Computed values

Q: What does optB88-vdW//r2SCAN+rVV10 give for MoF6 adsorbed on a full inhibitor layer of ethanol (bound by EtOH → C2H5O* + ½ H2; 5.9 per nm²) on clean Mo(110) surface (simulation cell cross-section 1.54 nm²) (remark: not checked against measurements; the adsorbed precursor is ionized, so this holds only at about one per cell)?
A: The molecular adsorption energy (negative if bound) is -2.25 eV.

Q: What does optB88-vdW//r2SCAN+rVV10 give for TaCl5 adsorbed on a full inhibitor layer of aniline (bound by aniline → C6H6N* + ½ H2; 2.7 per nm²), less one molecule per cell, on clean W(110) surface (simulation cell cross-section 1.48 nm²) (remark: not checked against measurements)?
A: The molecular adsorption energy (negative if bound) is -3.29 eV.

Task: estimate the r2SCAN+rVV10 result for bis(cyclopentadienyl)ruthenium adsorbed on Si(110) surface with each topmost Si atom capped by one hydrogen atom (simulation cell cross-section 1.25 nm²) (remark: not checked against measurements).
Answer: molecular adsorption energy (negative if bound) -0.42 eV

Q: What does rev-vdW-DF2//r2SCAN+rVV10 give for HfCl4 adsorbed on a full inhibitor layer of benzoic acid (bound by PhCOOH + OH* → C7H5O2* + H2O; 5.0 per nm²), less one molecule per cell, on a-HfO₂ with an OH site density of 6.7 sites/nm² (simulation cell cross-section 1.19 nm²) (remark: not checked against measurements; one patch of a glass that a learned potential made)?
A: The molecular adsorption energy (negative if bound) is -0.41 eV.